Simulation summary

| crystal | space group | case | method | result |
|---|---|---|---|---|
| hexagonal chromium disilicide | - | H_i | r²SCAN with HSE06 band edges | transition level above valence band (+1/0) 0.94 eV; transition level below conduction band (+1/0) 0.43 eV |
| chalcopyrite-type zinc silicon diphosphide | - | C_P, in the growth that favours it most | r²SCAN with HSE06 band edges | formation energy with Fermi level in mid gap 1.58 eV |
| GaCr3(110) | Pm-3n, no. 223 | half a layer of Ga termination above 2 Cr | r²SCAN | mean surface energy 1.89 J/m²; mean tensile surface stress averaged over directions 0.8 N/m |
| cubic perovskite BaNbO3 | Pm-3m | - | r²SCAN | formation energy -3.12 eV/atom |
| YbRu3B2 | P6/mmm | (11-20) surface, ending in half a plane of Ru over YbRuB2 | r²SCAN | moment within spheres of topmost atoms (Yb) 0.41 μB |
| chalcopyrite cadmium tin diphosphide | - | P_Cd | r²SCAN+rVV10 with HSE06 band edges | transition level above valence band (0/-1) 1.15 eV; transition level below conduction band (0/-1) 0.05 eV |
| PtSrAs | P63/mmc, no. 194 | - | r²SCAN | nearest neighbours (Pt–As) 2.46 Å; nearest neighbours (Sr–Pt) 3.34 Å |
| C20H4F10O6 | P21/c, no. 14 | v_F, site 4e at 0.1 0.03 0.67 | r²SCAN+rVV10 with HSE06 band edges | zero phonon line (hole capture at charge -1) 3.25 eV; relaxation energy (hole capture at charge -1) 0.45 eV; mean phonon energy (hole capture at charge -1) 95 meV; classical barrier to nonradiative capture (hole capture at charge -1) 4.37 eV; emission peak if radiative (hole capture at charge -1) 2.80 eV; emission width at 300 K (hole capture at charge -1) 0.50 eV |
| Pb5Sb2S8 | P-3m1, no. 164 | - | r²SCAN+rVV10 | layer thickness between outermost nuclei 23.79 Å; layer strain when freed 0.0 %; layer spacing in the crystal 26.49 Å; shortest contact between layers 3.59 Å |
| SbSe2 | C2/m, no. 12 | S_Se, site 4i at 0.35 0 0.4, in the growth that favours it most | r²SCAN+rVV10 with HSE06 band edges | formation energy with Fermi level in mid gap 0.01 eV |
| Nb0.25Mn0.75Rh | Pm-3m, no. 221 | randomly substituted solid solution | r²SCAN | volume 14.6 Å³/atom |
| NiFe(001) | C2/m, no. 12 | Fe termination above Ni | r²SCAN | moment within spheres of topmost atoms (Fe) 3.14 μB; moment within spheres of topmost atoms (Ni) 0.74 μB |
| beta-gallia | - | Li_Ga–Zr_Ga | r²SCAN | binding energy (positive if they attract) (Li_Ga(+1) + Zr_Ga(+1) → Li_Ga–Zr_Ga(+2)) -0.19 eV; binding energy (positive if they attract) (Li_Ga(0) + Zr_Ga(+1) → Li_Ga–Zr_Ga(+1)) 0.36 eV; binding energy (positive if they attract) (Li_Ga(-1) + Zr_Ga(+1) → Li_Ga–Zr_Ga(0)) 0.83 eV; binding energy (positive if they attract) (Li_Ga(-2) + Zr_Ga(+1) → Li_Ga–Zr_Ga(-1)) 1.19 eV |
| AgInTeSe | I-42d, no. 122 | randomly substituted solid solution | r²SCAN+rVV10 | mixing energy 8.5 meV/atom; interaction parameter 0.068 eV per shared site; density 5.87 g/cm³; volume above Vegard's law -0.2 % |
| calcium indium oxide | Fd-3m, no. 227 | Ni_In, in the growth that favours it most | r²SCAN with HSE06 band edges | formation energy with Fermi level at valence band top (charge +1) -0.86 eV; formation energy with Fermi level at valence band top (charge 0) 0.98 eV; formation energy with Fermi level at valence band top (charge -1) 3.30 eV |
| GaAg2YS4 | P1, no. 1 | Si_Ga, site 1a at 0.97 0.58 0.57, in the growth that favours it most | r²SCAN with HSE06 band edges | formation energy with Fermi level at valence band top (charge +1) -0.50 eV; formation energy with Fermi level at valence band top (charge 0) 0.88 eV; formation energy with Fermi level at valence band top (charge -1) 2.05 eV |